Computed values

Crystal	Symmetry	Functional	Result
orthorhombic Dy3O7Re	C2221	DFT (r2SCAN)	electron effective mass along [100] 1.4 m_e; conduction-band effective mass along b 15 m_e
hexagonal CoNa6Se4	P63mc	DFT (r2SCAN)	Weiss constant θ -25 K
orthorhombic Cl3Pa	Cmcm	hybrid DFT (HSE06)	computed bandgap energy 1.38 eV
monoclinic Nb2PdS2Se4	C2/m	r2SCAN+rVV10	imaginary part of the interband dielectric function at 0.5 eV 5.2; imaginary part of the interband dielectric function at 0.75 eV 3.8; imaginary part of the interband dielectric function at 1 eV 6.4; imaginary part of the interband dielectric function at 1.25 eV 5.0; imaginary part of the interband dielectric function at 1.5 eV 4.4; imaginary part of the interband dielectric function at 2 eV 9.0
monoclinic Br2CdS2Sn2	C2/m	r2SCAN+rVV10 shifted to the HSE06 gap	n(0) 2.51; high-frequency dielectric constant 6.29; optical constant n at 589 nm 2.72; long-wavelength birefringence 0.133; birefringence (λ = 589 nm) 0.186; energy at which direct absorption first reaches 1 per micrometre 2.70 eV
Sr3Ga2Si2	Immm	DFT (r2SCAN)	average QTAIM atomic volume of Sr 21.4 Å3; average QTAIM atomic volume of Ga 25.2 Å3; average QTAIM atomic volume of Si 37.0 Å3
monoclinic EuF5Lu	C2/c	DFT (r2SCAN)	cell volume per atom 13.2 Å^3/atom
monoclinic Ce2HfN6Sr3	C2/m	DFT (r2SCAN)	per-atom electron population of the occupied Ce(5d) states 1.7; centroid of the occupied Ce 5d PDOS (E_VBM = 0) -1.98 eV; per-atom electron population of the occupied Ce(4f) states 1.0; centroid of the occupied Ce 4f PDOS (E_VBM = 0) -0.75 eV; per-atom electron population of the occupied Hf(5d) states 2.1; centroid of the occupied Hf 5d PDOS (E_VBM = 0) -1.99 eV
rhombohedral Br8Cs6Sr	R-3	r2SCAN+rVV10	bulk modulus divided by modulus of rigidity 3.12; longitudinal elastic wave velocity (vl) 2.35 km/s; vt 1.11 km/s; Debye-averaged speed of sound 1.25 km/s; T_Debye 106 K; theoretical minimum κL 0.21 W/mK
cubic F6NbV	Fm-3m	r2SCAN+U	mean combined spin moment of each Nb atom and the polarization it induces 1 μB; mean combined spin moment of each V atom and the polarization it induces 3 μB
Ti4Ga3	P6/mmm	DFT (r2SCAN)	titanium 3d density of states at the Fermi energy per eV per titanium atom 0.56; gallium 4s density of states at the Fermi energy per eV per gallium atom 0.010; gallium 4p density of states at the Fermi energy per eV per gallium atom 0.070
monoclinic Cl2Ni2O3Te	P21/m	r2SCAN+U+rVV10	EFG tensor eigenvalue Vzz for Te -46.0 ×10²¹ V/m²; Te quadrupolar asymmetry parameter ηQ 0.11